First-principles data

* ordered Hf0.5Zr0.5O2 in No. 7, gallium-vacancy pair (Ga_Hf–V_O), polar orthorhombic phase, Hf and Zr in alternate (001) planes, charge 0, spin 1/2, on the O site with 2 Hf and 1 Zr at a mean 2.11 Å, about C1 symmetry, nucleus: O with 1 Hf at 2.03 Å and 2 Zr at 2.04 to 2.13 Å, 2.75 Å from the atom with the most spin: PBEsol on HSE06 geometries (remark: this charge is never the stable one) a_iso(¹⁷O) -20.0 MHz, A_dip(¹⁷O) (A∥ = A_iso + 2A_dip) -3.17 MHz, eQV_zz/h at the ¹⁷O nucleus -1.13 MHz, atomic spin population (Voronoi partitioning) 0.041 electrons
* alpha-quartz SiO2, nitrogen-sodium pair (N_O–Na_i), charge +1, spin 1/2, about C1 symmetry, nucleus: O with 2 Si at 1.60 to 1.61 Å, 2.69 Å from the atom with the most spin: PBEsol on HSE06 geometries a_iso(¹⁷O) -1.16 MHz, A_dip(¹⁷O) (A∥ = A_iso + 2A_dip) -5.79 MHz, eQV_zz/h at the ¹⁷O nucleus -4.94 MHz, atomic spin population (Voronoi partitioning) 0.033 electrons
* m-HfO2, carbon-lutetium pair (C_O–Lu_Hf), charge +2, spin 1/2, on the O site with 3 Hf at a mean 2.08 Å, about C1 symmetry, nucleus: O with 4 Hf at 2.12 to 2.28 Å, 2.56 Å from the atom with the most spin: PBEsol on HSE06 geometries a_iso(¹⁷O) -7.71 MHz, A_dip(¹⁷O) (A∥ = A_iso + 2A_dip) -2.71 MHz, eQV_zz/h at the ¹⁷O nucleus -1.03 MHz, atomic spin population (Voronoi partitioning) 0.022 electrons
* monoclinic ZrO2, molybdenum-for-zirconium substitution, charge -1, spin 3/2, about C1 symmetry, nucleus: O with 2 Zr at 2.00 to 2.13 Å and 1 Mo at 2.03 Å, 2.03 Å from the atom with the most spin: r2SCAN on HSE06 geometries (remark: in a test radical the isotropic part was over 25% off the all-electron value) a_iso(¹⁷O) -2.01 MHz, A_dip(¹⁷O) (A∥ = A_iso + 2A_dip) 1.58 MHz
* cubic Y2O3 in No. 206, chlorine-for-oxygen substitution, charge 0, spin 1/2, about C1 symmetry, nucleus: O with 4 Y at 2.23 to 2.29 Å, 3.87 Å from the atom with the most spin: DD-PBE0 on HSE06 geometries a_iso(¹⁷O) -13.8 MHz, A_dip(¹⁷O) (A∥ = A_iso + 2A_dip) -2.65 MHz, eQV_zz/h at the ¹⁷O nucleus -0.59 MHz, atomic spin population (Voronoi partitioning) 0.050 electrons
* zircon-type ZrSiO4, lanthanum-hydrogen pair (La_Zr–H_i), charge +1, spin 1/2, about C1 symmetry, nucleus: O with 1 Si at 1.60 Å, 1 Zr at 2.19 Å and 1 La at 2.40 Å, 2.6 Å from the atom with the most spin: DD-PBE0 on HSE06 geometries (remark: this charge is never the stable one) a_iso(¹⁷O) -1.46 MHz, A_dip(¹⁷O) (A∥ = A_iso + 2A_dip) -6.20 MHz, eQV_zz/h at the ¹⁷O nucleus -3.84 MHz, atomic spin population (Voronoi partitioning) 0.033 electrons
* rock-salt MgO, scandium-vacancy pair (Sc_Mg–V_Mg), charge 0, spin 1/2, about Cs symmetry, nucleus: O with 5 Mg at 2.00 to 2.06 Å, 3.06 Å from the atom with the most spin: PBEsol on HSE06 geometries (remark: HSE06, which gave the structure, may spread the hole too far) a_iso(¹⁷O) -2.22 MHz, A_dip(¹⁷O) (A∥ = A_iso + 2A_dip) -9.70 MHz, eQV_zz/h at the ¹⁷O nucleus 1.04 MHz, atomic spin population (Voronoi partitioning) 0.064 electrons
* β-Ga2O3 in No. 12, arsenic-for-gallium substitution, charge +1, spin 1/2, on the Ga site with 4 O at a mean 1.84 Å, about Cs symmetry, nucleus: O with 1 As at 1.92 Å and 3 Ga at 2.04 to 2.08 Å, 1.92 Å from the atom with the most spin: r2SCAN on HSE06 geometries (remark: this charge is never the stable one; in a test radical the isotropic part was over 25% off the all-electron value) a_iso(¹⁷O) -177 MHz, A_dip(¹⁷O) (A∥ = A_iso + 2A_dip) -39.4 MHz
* alpha-Al2O3, carbon-magnesium pair (C_O–Mg_Al), charge 0, spin 1/2, about C1 symmetry, nucleus: O with 4 Al at 1.83 to 1.98 Å, 2.5 Å from the atom with the most spin: r2SCAN on HSE06 geometries (remark: in a test radical the isotropic part was over 25% off the all-electron value) a_iso(¹⁷O) -26.5 MHz, A_dip(¹⁷O) (A∥ = A_iso + 2A_dip) -10.3 MHz
* c-In2O3, silicon-zinc pair (Si_In–Zn_In), charge +1, spin 1/2, on the In site with 6 O at a mean 2.19 Å and the In site with 6 O at a mean 2.19 Å, about C1 symmetry, nucleus: O with 3 In at 2.12 to 2.20 Å and 1 O at 2.23 Å, with the most spin: hybrid DFT (HSE06) (remark: a lower, rearranged state exists) a_iso(¹⁷O) -69.4 MHz, A_dip(¹⁷O) (A∥ = A_iso + 2A_dip) -90.4 MHz, eQV_zz/h at the ¹⁷O nucleus -7.60 MHz, EFG asymmetry parameter η 0.07, atomic spin population (Voronoi partitioning) 0.569 electrons, PAW-sphere s spin population of the atom 0.013 electrons
* hafnon (HfSiO4), lanthanum-lanthanum pair (La_Hf–La_Hf), charge -1, spin 1/2, about C2h symmetry, nucleus: O with 1 Si at 1.62 Å, 1 Hf at 2.11 Å and 1 La at 2.45 Å, 2.98 Å from the atom with the most spin, mean of 4 alike: hybrid DFT (HSE06) a_iso(¹⁷O) -0.89 MHz, A_dip(¹⁷O) (A∥ = A_iso + 2A_dip) -1.99 MHz, eQV_zz/h at the ¹⁷O nucleus -3.79 MHz, EFG asymmetry parameter η 0.05, atomic spin population (Voronoi partitioning) 0.010 electrons, atomic p spin population ρ_p (PAW sphere) 0.009 electrons
* InGaZnO4 in No. 10, nitrogen-tungsten pair (N_O–W_In), Ga and Zn ordered in rows, charge +1, spin 1/2, on the In site with 6 O at a mean 2.19 Å and the O site with 1 Ga and 3 In at a mean 2.15 Å, about Cs symmetry, nucleus: O with 1 Zn at 2.02 Å, 1 W at 2.05 Å and 2 In at 2.19 to 2.24 Å, 2.05 Å from the atom with the most spin, mean of 2 alike: DD-PBE0 on HSE06 geometries (remark: sensitive to the k-mesh) a_iso(¹⁷O) -7.16 MHz, A_dip(¹⁷O) (A∥ = A_iso + 2A_dip) -4.40 MHz, eQV_zz/h at the ¹⁷O nucleus -1.45 MHz, atomic spin population (Voronoi partitioning) 0.045 electrons
* rutile GeO2 in No. 136, mercury-for-germanium substitution, charge +1, spin 1/2, about D2h symmetry, nucleus: O with 2 Ge at 1.83 Å and 1 Hg at 2.08 Å, 2.08 Å from the atom with the most spin, mean of 2 alike: r2SCAN on HSE06 geometries (remark: in a test radical the isotropic part was over 25% off the all-electron value) a_iso(¹⁷O) -97.1 MHz, A_dip(¹⁷O) (A∥ = A_iso + 2A_dip) -37.2 MHz
* rutile TiO2 in No. 136, rhodium-for-titanium substitution, charge 0, spin 1/2, about C2h symmetry, nucleus: O with 1 Rh at 1.95 Å and 2 Ti at 1.98 to 1.99 Å, 1.95 Å from the atom with the most spin, mean of 2 alike: DD-PBE0 on HSE06 geometries a_iso(¹⁷O) -4.74 MHz, A_dip(¹⁷O) (A∥ = A_iso + 2A_dip) -16.6 MHz, eQV_zz/h at the ¹⁷O nucleus -4.28 MHz, atomic spin population (Voronoi partitioning) 0.100 electrons